r2SCAN with independent particles and r2SCAN's gap, at long wavelengths run on Sr2AgAs2H [P3m1] finished: IPA birefringence Δn(0) in the static limit = 0.863, n(0) (IPA) = 3.40
r2SCAN+rVV10 with independent particles and HSE06's gap, at long wavelengths run on RbCuCdI6 [P2, monoclinic] finished: IPA birefringence Δn(0) in the static limit = 1.423, n(0) (IPA) = 2.50
r2SCAN with independent particles and HSE06's gap, at long wavelengths run on LiMg2TcN4 [Pmn21, orthorhombic] finished: IPA birefringence Δn(0) in the static limit = 0.007, n(0) (IPA) = 2.41
r2SCAN with independent particles and HSE06's gap, at long wavelengths run on Hg6(PF6)Te4F3 [P1, triclinic] finished: IPA birefringence Δn(0) in the static limit = 0.130, n(0) (IPA) = 2.00